- intermetallic Ti2Co2Sn (Cmmm): r²SCAN+SOC Co orbital moment for magnetization along the c axis 0.039 Bohr magnetons, Sn orbital moment for magnetization along the c axis 0.000 Bohr magnetons, μ_orb of Sn (spins ∥ a) 0.002 Bohr magnetons
- intermetallic Y6MnAl2 (P-62m): r²SCAN+SOC Mn orbital moment for magnetization along the c axis 0.002 Bohr magnetons, μ_orb of Mn (spins ∥ a) 0.004 Bohr magnetons
- MnPd2Au5 (Pbam): r²SCAN+SOC Mn orbital moment for magnetization along the c axis 0.011 Bohr magnetons, μ_orb of Mn (spins ∥ a) 0.015 Bohr magnetons
- Fe2Ni8As (iron nickel arsenide) (C2/m): r²SCAN+SOC m_orb(Fe) for M ∥ b 0.053 Bohr magnetons, Fe orbital magnetic moment (spin quantization axis along [−0.13 0 1]) 0.053 Bohr magnetons
- V2WTe6 (vanadium tungsten telluride) (C2/m): r²SCAN+SOC m_orb(V) for M ∥ b 0.023 Bohr magnetons, V orbital magnetic moment (spin quantization axis along [0.60 0 1]) -0.004 Bohr magnetons
- CrOSe (C2/m): r²SCAN+SOC Cr orbital magnetic moment (spin quantization axis along [−0.18 0 1]) -0.022 Bohr magnetons, Se orbital magnetic moment (spin quantization axis along [−0.18 0 1]) 0.003 Bohr magnetons
- intermetallic TaFeNiRu (Pmmm): r²SCAN+SOC Ni orbital moment for magnetization along the c axis 0.018 Bohr magnetons
- intermetallic V4Mo3Mn (P4/mmm): r²SCAN+SOC Mn orbital moment for magnetization along the c axis 0.011 Bohr magnetons, μ_orb of Mn (spins ∥ a) 0.011 Bohr magnetons
- CaEuH2Br2 (P4mm): r²SCAN+SOC Eu orbital moment for magnetization along the c axis -0.035 Bohr magnetons, μ_orb of Eu (spins ∥ a) -0.022 Bohr magnetons
- Ba3Fe2IrO9 (barium iron iridium oxide) (P-3m1): r²SCAN+SOC Fe orbital moment for magnetization along the c axis 0.020 Bohr magnetons, Ir orbital moment for magnetization along the c axis -0.010 Bohr magnetons, μ_orb of Fe (spins ∥ a) 0.019 Bohr magnetons, μ_orb of Ir (spins ∥ a) -0.009 Bohr magnetons
- intermetallic ScZrFeCo (F-43m): r²SCAN+SOC Fe orbital moment for magnetization along the c axis 0.024 Bohr magnetons, μ_orb of Fe (spins ∥ a) 0.027 Bohr magnetons
- LaMnFeGe2 (lanthanum manganese iron germanide) (I-4m2): r²SCAN+SOC m_orb(Mn) for M ∥ b 0.010 Bohr magnetons, m_orb(Fe) for M ∥ b 0.070 Bohr magnetons, Mn orbital magnetic moment (spin quantization axis along [−0.94 0 1]) 0.016 Bohr magnetons, Fe orbital magnetic moment (spin quantization axis along [−0.94 0 1]) 0.075 Bohr magnetons
- Tl2MnGeBr6 (R-3): r²SCAN+SOC Mn orbital magnetic moment (spin quantization axis along [1 0.07 0.03]) 0.014 Bohr magnetons, Mn orbital magnetic moment (spin quantization axis along [0.38 1 0.35]) 0.014 Bohr magnetons
- intermetallic Mn2Pt9Cu (P4/mmm): r²SCAN+SOC Mn orbital moment for magnetization along the c axis 0.024 Bohr magnetons, μ_orb of Mn (spins ∥ a) 0.025 Bohr magnetons
- intermetallic WCrNiIr (Pmmm): r²SCAN+SOC m_orb(W) for M ∥ b -0.023 Bohr magnetons, m_orb(Cr) for M ∥ b 0.018 Bohr magnetons, m_orb(Ir) for M ∥ b 0.017 Bohr magnetons, μ_orb of W (spins ∥ a) -0.032 Bohr magnetons
- intermetallic MnRhPtIn (I-4m2): r²SCAN+SOC Mn orbital moment for magnetization along the c axis 0.028 Bohr magnetons, In orbital moment for magnetization along the c axis -0.002 Bohr magnetons, μ_orb of Mn (spins ∥ a) 0.024 Bohr magnetons, μ_orb of In (spins ∥ a) 0.001 Bohr magnetons
- Na6MnO4 (P63mc): r²SCAN+SOC Mn orbital moment for magnetization along the c axis 0.002 Bohr magnetons, μ_orb of Mn (spins ∥ a) 0.002 Bohr magnetons
- Ba5Ru2O9Cl2 (P6_3/mmc): r²SCAN+SOC Ru orbital moment for magnetization along the c axis -0.016 Bohr magnetons, μ_orb of Ru (spins ∥ a) -0.014 Bohr magnetons
- HfW3Fe8 (P3m1): r²SCAN+SOC Hf orbital moment for magnetization along the c axis -0.024 Bohr magnetons, μ_orb of Hf (spins ∥ a) -0.037 Bohr magnetons
- Y2Co2In (Immm): r²SCAN+SOC Y orbital moment for magnetization along the c axis -0.012 Bohr magnetons, μ_orb of Y (spins ∥ a) -0.009 Bohr magnetons
- PdPt (I41/amd): r²SCAN+SOC Pd orbital moment for magnetization along the c axis -0.004 Bohr magnetons, Pt orbital moment for magnetization along the c axis 0.152 Bohr magnetons, μ_orb of Pd (spins ∥ a) -0.013 Bohr magnetons, μ_orb of Pt (spins ∥ a) 0.170 Bohr magnetons
- BaMnRuAs2 (barium manganese ruthenium arsenide) (I-4m2): r²SCAN+SOC Mn orbital moment for magnetization along the c axis 0.028 Bohr magnetons, Ru orbital moment for magnetization along the c axis 0.052 Bohr magnetons, μ_orb of Mn (spins ∥ a) 0.032 Bohr magnetons, μ_orb of Ru (spins ∥ a) 0.031 Bohr magnetons, μ_orb of As (spins ∥ a) 0.005 Bohr magnetons
- intermetallic CrZn12 (I4/mmm): r²SCAN+SOC Cr orbital moment for magnetization along the c axis -0.016 Bohr magnetons, μ_orb of Cr (spins ∥ a) -0.016 Bohr magnetons
- MnCoCuGe2 (manganese cobalt copper germanide) (Pmma): r²SCAN+SOC m_orb(Mn) for M ∥ b 0.020 Bohr magnetons, μ_orb of Mn (spins ∥ a) 0.013 Bohr magnetons